Simulation summary

Crystal  Space group  System  expt.  Method  Result
Co4AlGe3  R3  -  -  r2SCAN meta-GGA  average energy of a set of vacancies 0.59 eV
CuMgBeInTe4  Pc  -  -  HSE06 hybrid DFT  computed band gap 1.9 eV
SnI2  P-3m1  -  SnI2 (C2/m): formation enthalpy = -143.5 kJ/mol (298 K)  HSE06+D3  ΔE_f -0.5 eV per atom
Ni7AlP  Pmmm  (115) facet, non-spin-polarized  -  DFT-LDA  WF 5.3 eV
RhPtSb2  P-3m1  -  -  OFR2  magnetic moment 0.0 Bohr magnetons per atom
alphaII-VO(PO4)  -  -  VO(PO4) (phase not stated): formation enthalpy = -1658.5 kJ/mol (298 K)  r2SCAN+D4  ΔE_f -2.5 eV per atom
Sc2Se2S  C2/m  -  -  r2SCANh  computed minimum vertical gap between the valence and conduction bands 2.38 eV; computed band gap with SOC 1.46 eV; density ρ 4.02 g/cm3; energy relative to the most stable decomposition products 8 meV/atom
NaY2PS2  P-3m1  -  -  HSE06 hybrid DFT  computed band gap 1.4 eV
FeReO5  C2/c  (100) facet  -  r2SCAN+U+rVV10  surface energy σ 0.2 J m-2
Ba3CaMg2Sn3  P4/nmm  -  -  r2SCAN meta-GGA  shear modulus G 20 GPa; modulus of elasticity 50 GPa
CuBTe2  I-42d  -  -  r2SCAN+rVV10  magnetic moment 0.0 Bohr magnetons per atom
Sr23Si8TeO40  P2  -  -  r2SCAN meta-GGA  ΔE_f -3.1 eV per atom
Ir3Si4  I4122  -  -  DFT (PBEsol)  mean atomic volume 15 Å³ per atom
In2GeS4  Imma  (013) surface  -  r2SCAN+rVV10  surface energy σ 0.5 J m-2
Ba2CeThO6  P21/c  (110) facet  -  r2SCAN meta-GGA  surface energy σ 0.8 J m-2
K7Sc15S18  R-3  -  -  r2SCAN+rVV10  density ρ 2.49 g/cm3; atomization energy per atom 4.98 eV per atom; density of states at the Fermi level 0.466 per eV per atom